DFT results

A neutral Sc vacancy in cubic perovskite Rh3ScB (40-atom supercell) was studied in DFT (PBE), where its average DOS within approximately ±0.4 eV of the Fermi level equals 0.678 states/eV per atom.

Within DFT (PBE), GaIn5N3As3 in P31m, No. 157 is found to have an average DOS within approximately ±0.4 eV of the Fermi level of 0.217 states/eV per atom.

Ag substituting for Mo in Ta2W2Mo in R3m (1 in 7) was studied in r2SCAN meta-GGA, where its average DOS within approximately ±0.4 eV of the Fermi level equals 0.568 states/eV per atom.

Pt4MgAu in Pm, No. 6 was studied in DFT-LDA (remark: doubtful), where its average DOS within approximately ±0.4 eV of the Fermi level equals 0.710 states/eV per atom.

C15 Laves phase V2Ta was studied in DFT-LDA, where its average DOS within approximately ±0.4 eV of the Fermi level equals 1.003 states/eV per atom.

Neutral interstitial H in Pd12Th3Hf in P-3m1, No. 164 (32-atom supercell) was studied in r2SCAN meta-GGA, where its average DOS within approximately ±0.4 eV of the Fermi level equals 0.230 states/eV per atom.

A neutral Si vacancy in TiGeCSi in P3m1 (36-atom cell) was studied in DFT (PBEsol), where its average DOS within approximately ±0.4 eV of the Fermi level equals 0.228 states/eV per atom.

Within PW91, Al3NiCo in R3m, No. 160 is found to have an average DOS within approximately ±0.4 eV of the Fermi level of 0.825 states/eV per atom, a near-EF spin polarization of -39.84 % and a largest on-site spin moment of 1.182 Bohr magnetons.

Within rev-vdW-DF2, NbHfC2 in P4/mmm, No. 123 is found to have an average DOS within approximately ±0.4 eV of the Fermi level of 0.279 states/eV per atom.

Within r2SCAN+rVV10, a Sn substitutional on Mo in MoWN2 in P63/mmc, No. 194 (x_Sn = 25%) is found to have an average DOS within approximately ±0.4 eV of the Fermi level of 0.390 states/eV per atom.

A neutral W-on-Se antisite (site 4 of 4) in Mo2WNbSe8 in P-6m2, No. 187 (36-atom supercell) was studied in r2SCAN+rVV10, where its average DOS within approximately ±0.4 eV of the Fermi level equals 0.350 states/eV per atom.

rock-salt TiN in Fm-3m was studied in DFT (PBEsol), where its average DOS within approximately ±0.4 eV of the Fermi level equals 0.403 states/eV per atom.

A Pb substitutional on Zr in ZrHfN2 in P4/mmm, No. 123 (6.25% Pb-doped, under +1% (001) epitaxial strain) was studied in r2SCAN meta-GGA, where its average DOS within approximately ±0.4 eV of the Fermi level equals 0.315 states/eV per atom.

Within DFT (PBEsol), Bi substituting for Sn (site 2 of 2) in Li2Sn5 in P4/mbm (5% Bi) (remark: doubtful) is found to have an average DOS within approximately ±0.4 eV of the Fermi level of 0.385 states/eV per atom.

Within optB88-vdW, Ge substituting for Sb in AuSb2 in Pa-3 (1 in 16) is found to have an average DOS within approximately ±0.4 eV of the Fermi level of 0.430 states/eV per atom.

Cu2Mg in Fd-3m, No. 227 was studied in revPBE, where its average DOS within approximately ±0.4 eV of the Fermi level equals 0.384 states/eV per atom.

An In substitutional on Sn in alpha-SnO (x_In = 12.5%) was studied in PBE+D3(BJ), where its average DOS within approximately ±0.4 eV of the Fermi level equals 0.117 states/eV per atom.

Within DFT (PBEsol), TiNb3N4 in P-6m2, No. 187 is found to have an average DOS within approximately ±0.4 eV of the Fermi level of 0.357 states/eV per atom.

Within DFT (PBEsol), MnFe2NiB2 in Fmm2 is found to have an average DOS within approximately ±0.4 eV of the Fermi level of 0.732 states/eV per atom, a near-EF spin polarization of 7.04 % and a largest on-site spin moment of 1.939 Bohr magnetons.

Within AM05, neutral interstitial He in Na2NBr in P-6m2, No. 187 (32-atom supercell) is found to have an average DOS within approximately ±0.4 eV of the Fermi level of 0.314 states/eV per atom.

Within DFT (PBEsol), an As substitutional on Si (next to 4 Hf, 2 Si and 3 Ti) in TiHfSi2 in P21/m, No. 11 (site fraction 1/16) (remark: doubtful: the average over energy may be far from the value at the Fermi level itself, and can even change the other way) is found to have an average DOS within approximately ±0.4 eV of the Fermi level of 0.376 states/eV per atom.

Within DFT (PBEsol), the (100) surface of PtPdGe2 in Pmn21 (3.6 Å film) is found to have an average DOS within approximately ±0.4 eV of the Fermi level of 0.411 states/eV per atom.

Within DFT (PBEsol), Al3InSb3N in R3m is found to have an average DOS within approximately ±0.4 eV of the Fermi level of 0.338 states/eV per atom and an In4Sb3N–Al4Sb3N mixing energy (P-43m endmembers as reference) of -12.36 meV atom⁻¹.

Within PBE+D3(BJ), neutral interstitial N in 2H-TaS2 in P63/mmc, No. 194 (24-atom supercell) is found to have an average DOS within approximately ±0.4 eV of the Fermi level of 0.424 states/eV per atom.